Calculated properties

| compound | space group | case | method | remark | result |
|---|---|---|---|---|---|
| Pca2₁ ZrO2 with 6.25% Lu on cation sites, compensated by vacancies on 1.56% of O sites | - | epitaxially strained to the (001) plane of the polar phase at +2% biaxial strain, in its own lowest-energy orientation, single Zr30Lu2O63 SQS | r²SCAN+rVV10 | - | mean Bader charge of Lu 2.21 e; mean Bader charge of Zr 2.69 e; mean Bader charge of O -1.35 e |
| O(2×2)/Ru(0001) (θ = 0.25 ML, hcp hollow) | - | reaction InMe3 → InMe2* + Me* (dissociative adsorption), in-plane supercell area 1.01 nm² | rev-vdW-DF2//r²SCAN+rVV10 | r2SCAN+rVV10 missed its lab check on barriers; a barrierless path may exist; a higher saddle may lie on the way; the saddle covers only a later part of the step; the saddle covers only part of the step; the saddle may be that of another motion | reverse barrier 0.22 eV |
| Rh(CH2CHCH2)(CO)2 adsorbed on Rh(211) already carrying 7.5 CO adsorbates per square nanometre | - | slab cell with a surface area of 1.07 nm² | RPBE//rev-vdW-DF2 | the same calculation in rev-vdW-DF2 missed its lab check on clean surfaces; the layer rearranges into a higher form than its reference, and a lower one may exist; it binds differently on the clean surface | change in adsorption energy from the clean surface (positive if weaker) 3.17 eV |
| wet-etch step in which aqueous NH2O⁻ breaks the Si(OH)F-Si bond on a Si(100)-like edge of the H-capped Si10 cage | - | 3 added explicit waters, c(etchant) = 1 mol/L, along the associative path | LC-ωPBE-D3(BJ)/SMD//B3LYP-D4 | this method missed its lab check | Gibbs energy of the reactant complex relative to the separated reactants (25 °C) -28.2 kJ/mol; Gibbs energy of the first transition state relative to the separated reactants (Si-O forms and H transfer, 25 °C) -8.8 kJ/mol; Gibbs energy of the first intermediate relative to the separated reactants (adduct, 25 °C) -37.4 kJ/mol; Gibbs energy of the second transition state relative to the separated reactants (Si-Si breaks, 25 °C) -3.8 kJ/mol; Gibbs energy of the second intermediate relative to the separated reactants (with the bond broken and a new group on the center, 25 °C) -10.0 kJ/mol; Gibbs energy of the third transition state relative to the separated reactants (H transfer, 25 °C) -10.1 kJ/mol |
| gaseous WOCl4(C2H4) | - | name: tetrachloro(ethylene)oxotungsten | binary-encounter-Bethe (BEB) theory on G0W0 levels//ωB97X-D3(BJ) | not checked against measurements | electron-impact ionization rate coefficient (Maxwellian electrons, kT = 2 eV) 4.2e-16 m³/s; electron-impact ionization rate coefficient (Maxwellian electrons, kT = 3 eV) 4.2e-15 m³/s; electron-impact ionization rate coefficient (Maxwellian electrons, kT = 5 eV) 3.1e-14 m³/s; electron-impact ionization rate coefficient (Maxwellian electrons, kT = 10 eV) 1.7e-13 m³/s |
| monoclinic ZrO2 | P2_1/c, #14 | tungsten atom occupying a zirconium lattice site, charge 0, spin 1, about C1 symmetry, nucleus: O with 3 Zr at 2.17 to 2.28 Å and 1 W at 2.20 Å, 2.2 Å from the atom with the most spin | HSE06 | - | principal ¹⁷O hyperfine value (smallest in size) 0.08 MHz; principal ¹⁷O hyperfine value (middle in size) -1.99 MHz; principal ¹⁷O hyperfine value (largest in size) 4.62 MHz; core-polarization part of the isotropic ¹⁷O hyperfine coupling 0.55 MHz |
| diamond (C) | - | lithium substitutional, charge 0, spin 3/2, about C3v symmetry, nucleus: C with 3 C at 1.48 Å and 1 Li at 1.74 Å, with the most spin | HSE06 | - | isotropic ¹³C hyperfine coupling a 30.0 MHz; axial ¹³C hyperfine coupling b (A∥ = a + 2b) 22.2 MHz; net spin on the atom (in its Voronoi cell) 0.528 electrons; net s spin on the atom (in its PAW sphere) 0.025 electrons; net p spin on the atom (in its PAW sphere) 0.357 electrons |
| the reactant complex of the gas-phase protolysis W(CH3O)3Cl2 + CH3OH → W(CH3O)4Cl + HCl | - | doublet | ωB97M-V//ωB97X-D3(BJ) | not checked against measurements; strong spin-orbit coupling is left out | enthalpy at 298 K relative to the separated reactants -86.7 kJ/mol |